RPBE on rescaled rev-vdW-DF2 geometries run on Ga substituting for one Mo atom in the first layer of the Mo(100) surface (remark: the same calculation in rev-vdW-DF2 missed its lab check on pure metals) finished: reaction energy of Ga-for-Mo substitution by GaH3 gas, with 3/2 H2(g) and solid Mo as by-products = -2.75 eV
rev-vdW-DF2 run on S in place of one Si atom 0.3 Å below the Ni/Si-terminated NiSi(111) surface, axes b < a < c (remark: this method missed its lab check on pure metals) finished: S-for-Si substitutional energy with μ(S) = E(H2S, gas) − E(H2, gas) and μ(Si) = E(solid Si) per atom = -0.54 eV, segregation energy ΔE_seg referenced to a like site 4.9 Å beneath the surface (negative values favour this site) = -1.36 eV
rev-vdW-DF2 run on δ-Ni2Si(100) slab in which one Si atom 3.1 Å below the Ni-terminated surface is replaced by Sb, axes b < a < c (remark: this method missed its lab check on pure metals; the clean slab may be magnetic) finished: reaction energy of Sb-for-Si substitution by SbH3 gas, with 3/2 H2(g) and solid Si as by-products = 0.37 eV
RPBE on rescaled rev-vdW-DF2 geometries run on Ti in place of one Mo atom 3.1 Å below the Si-terminated tetragonal MoSi2(112) surface (remark: the same calculation in rev-vdW-DF2 missed its lab check on pure metals) finished: Ti_Mo defect formation energy with chemical potentials from solid Ti and solid Mo = 0.38 eV, segregation energy ΔE_seg referenced to a like site 5.0 Å beneath the surface (negative values favour this site) = -0.08 eV
BEEF-vdW on rescaled rev-vdW-DF2 geometries run on Hf in place of one Rh atom 3.7 Å below the Rh(100) surface (remark: the same calculation in rev-vdW-DF2 missed its lab check on pure metals) finished: Hf_Rh defect formation energy with chemical potentials from solid Hf and solid Rh = -2.34 eV
r²SCAN+rVV10 on rescaled rev-vdW-DF2 geometries run on substitutional Hf on one Si site 0.6 Å below the Si-terminated C54-TiSi2(111) surface, axes a < b < c (remark: the same calculation in rev-vdW-DF2 missed its lab check on pure metals; the clean surface is partly reconstructed) finished: Hf_Si defect formation energy with chemical potentials from solid Hf and solid Si = 1.66 eV, segregation energy ΔE_seg referenced to a like site 4.4 Å beneath the surface (negative values favour this site) = 0.46 eV
BEEF-vdW on rescaled rev-vdW-DF2 geometries run on N in place of one Cu atom 3.7 Å below the Cu(110) surface, N relaxes off the site (remark: the same calculation in rev-vdW-DF2 missed its lab check on pure metals) finished: reaction energy of N-for-Cu substitution by NH3 gas, with 3/2 H2(g) and solid Cu as by-products = 3.60 eV
BEEF-vdW on rescaled rev-vdW-DF2 geometries run on Sb in place of one Ir atom in the top plane of the Ir(100) surface (remark: the same calculation in rev-vdW-DF2 missed its lab check on pure metals; the real surface reconstructs, unlike this one) finished: reaction energy of Sb-for-Ir substitution by SbH3 gas, with 3/2 H2(g) and solid Ir as by-products = -2.93 eV, segregation energy ΔE_seg referenced to a like site 3.8 Å beneath the surface (negative values favour this site) = -2.74 eV
rev-vdW-DF2 run on platinum incorporated at one Si lattice site 0.5 Å beneath the Si-terminated (112) surface of WSi2 (tetragonal) (remark: this method missed its lab check on pure metals) finished: Pt_Si defect formation energy with chemical potentials from solid Pt and solid Si = -0.47 eV, segregation energy ΔE_seg referenced to a like site 4.4 Å beneath the surface (negative values favour this site) = -2.34 eV
RPBE on rescaled rev-vdW-DF2 geometries run on one Mo atom replacing one Si atom 0.4 Å under the Si-terminated (10-12) face of NbSi2 (remark: the same calculation in rev-vdW-DF2 missed its lab check on pure metals) finished: Mo_Si defect formation energy with chemical potentials from solid Mo and solid Si = 2.07 eV, segregation energy ΔE_seg referenced to a like site 4.1 Å beneath the surface (negative values favour this site) = -0.08 eV
rev-vdW-DF2 run on W substituting for one Ni atom at a depth of 0.2 Å in Al/Ni-terminated NiAl(110) (remark: this method missed its lab check on pure metals) finished: E_f(W_Ni) vs. solid W and FM bulk Ni = 2.51 eV, segregation energy ΔE_seg referenced to a like site 4.2 Å beneath the surface (negative values favour this site) = 0.07 eV
r²SCAN+rVV10 on rescaled rev-vdW-DF2 geometries run on Mg substituting for one Co atom at a depth of 0.7 Å in Si-terminated CoSi2(111), Mg relaxes off the site (remark: the same calculation in rev-vdW-DF2 missed its lab check on pure metals; the thin clean slab is slightly more stable with its upper planes slid) finished: E_f(Mg_Co) vs. solid Mg and FM bulk Co = 1.08 eV
BEEF-vdW on rescaled rev-vdW-DF2 geometries run on W in place of one Ta atom 1.2 Å below the Si-terminated TaSi2(10-12) surface (remark: the same calculation in rev-vdW-DF2 missed its lab check on pure metals) finished: W_Ta defect formation energy with chemical potentials from solid W and solid Ta = 0.55 eV, segregation energy ΔE_seg referenced to a like site 4.2 Å beneath the surface (negative values favour this site) = -0.03 eV
r²SCAN+rVV10 on rescaled rev-vdW-DF2 geometries run on stepped Ru(10-15) with one Ru atom at a depth of 2.3 Å replaced by Ga (remark: the same calculation in rev-vdW-DF2 missed its lab check on pure metals) finished: reaction energy of Ga-for-Ru substitution by GaH3 gas, with 3/2 H2(g) and solid Ru as by-products = -2.04 eV, segregation energy ΔE_seg referenced to a like site 3.9 Å beneath the surface (negative values favour this site) = -0.28 eV
RPBE on rescaled rev-vdW-DF2 geometries run on Ru-doped Pd(111) (one substitutional dopant, site 2.3 Å below the surface) (remark: the same calculation in rev-vdW-DF2 missed its lab check on pure metals; magnetic, but relaxed without spin) finished: Ru_Pd defect formation energy with chemical potentials from solid Ru and solid Pd = 0.50 eV, segregation energy ΔE_seg referenced to a like site 4.5 Å beneath the surface (negative values favour this site) = -0.05 eV
RPBE on rescaled rev-vdW-DF2 geometries run on Ru in place of one N atom 2.1 Å below the TiN(100) surface, Ru relaxes off the site (remark: the same calculation in rev-vdW-DF2 missed its lab check on pure metals) finished: substitution energy (Ru taken from solid Ru, N returned to gaseous NH3 minus 3/2 H2) = 5.99 eV, segregation energy ΔE_seg referenced to a like site 4.3 Å beneath the surface (negative values favour this site) = -0.70 eV
BEEF-vdW on rescaled rev-vdW-DF2 geometries run on Al-terminated Al3Ta(110) slab with one Ni atom substituted for Al in its uppermost atomic plane (remark: the same calculation in rev-vdW-DF2 missed its lab check on pure metals) finished: ΔE_subst with ferromagnetic Ni(s) as source and Al(s) as sink = 0.38 eV, segregation energy ΔE_seg referenced to a like site 5.3 Å beneath the surface (negative values favour this site) = 0.17 eV
RPBE on rescaled rev-vdW-DF2 geometries run on Nb in place of one Al atom 4.9 Å below the Al/Sc-terminated Al3Sc(111) surface (remark: the same calculation in rev-vdW-DF2 missed its lab check on pure metals) finished: Nb_Al defect formation energy with chemical potentials from solid Nb and solid Al = 1.08 eV
rev-vdW-DF2 run on In-doped Ta(110) (one substitutional dopant, site 2.2 Å below the surface) (remark: this method missed its lab check on pure metals) finished: reaction energy of In-for-Ta substitution by InH3 gas, with 3/2 H2(g) and solid Ta as by-products = -1.35 eV, segregation energy ΔE_seg referenced to a like site 4.6 Å beneath the surface (negative values favour this site) = 0.51 eV
r²SCAN+rVV10 on rescaled rev-vdW-DF2 geometries run on Mo in place of one Si atom 1.4 Å below the Si-terminated NiSi2(111) surface (remark: the same calculation in rev-vdW-DF2 missed its lab check on pure metals) finished: Mo_Si defect formation energy with chemical potentials from solid Mo and solid Si = 1.53 eV, segregation energy ΔE_seg referenced to a like site 4.6 Å beneath the surface (negative values favour this site) = 0.43 eV
r²SCAN+rVV10 on rescaled rev-vdW-DF2 geometries run on Zn_Si defect 4.2 Å beneath the Si-terminated MnP-type RhSi(011) surface, axes b < a < c (remark: the same calculation in rev-vdW-DF2 missed its lab check on pure metals) finished: Zn_Si defect formation energy with chemical potentials from solid Zn and solid Si = 1.55 eV
rev-vdW-DF2 run on Sb substituting for one Si atom at a depth of 0.6 Å in Co/Si-terminated CoSi(100), Sb relaxes off the site (remark: this method missed its lab check on pure metals; the clean slab may be magnetic) finished: reaction energy of Sb-for-Si substitution by SbH3 gas, with 3/2 H2(g) and solid Si as by-products = -0.77 eV
RPBE on r²SCAN geometries run on Nb atom occupying an Ru site in amorphous Ru50Ta50, mean over sites (remark: not checked against measurements; a learned potential made the glass; only 2 sites gave a value) finished: substitution energy with bulk Nb and bulk Ru as reference states = 0.53 eV
rev-vdW-DF2 run on one Al atom replacing one Si atom 5.1 Å under the Si-terminated (011) face of PtSi, axes b < a < c (remark: this method missed its lab check on pure metals) finished: Al_Si defect formation energy with chemical potentials from solid Al and solid Si = -0.84 eV
r²SCAN+rVV10 on rescaled rev-vdW-DF2 geometries run on Al/Ru-terminated RuAl(110) with one Al atom 4.2 Å below the surface replaced by Pt (remark: the same calculation in rev-vdW-DF2 missed its lab check on pure metals; the slab may have a lower magnetic state) finished: Pt_Al defect formation energy with chemical potentials from solid Pt and solid Al = 1.90 eV
rev-vdW-DF2 run on one Ti atom replacing one Al atom 1.1 Å under the Al-terminated (110) face of Al3Ti (remark: this method missed its lab check on pure metals) finished: Ti_Al defect formation energy with chemical potentials from solid Ti and solid Al = 0.31 eV, segregation energy ΔE_seg referenced to a like site 4.0 Å beneath the surface (negative values favour this site) = 0.02 eV
rev-vdW-DF2 run on H in place of one Cu atom 3.5 Å below the Al-terminated θ-CuAl2(001) surface, H sits at the side of the vacancy, whose formation is included (remark: this method missed its lab check on pure metals) finished: substitution energy (H taken from gaseous ½ H2, Cu returned to solid Cu) = 1.46 eV
r2SCAN run on Rh atom occupying an W site in amorphous WSi2, mean over sites (remark: not checked against measurements; a learned potential made the glass) finished: substitution energy with bulk Rh and bulk W as reference states = -0.94 eV
RPBE on rescaled rev-vdW-DF2 geometries run on Br-doped W(100) (one substitutional dopant, site 3.1 Å below the surface) (remark: the same calculation in rev-vdW-DF2 missed its lab check on pure metals) finished: E_sub (Br from HBr(g) − ½H2(g), W to W(s)) = 5.41 eV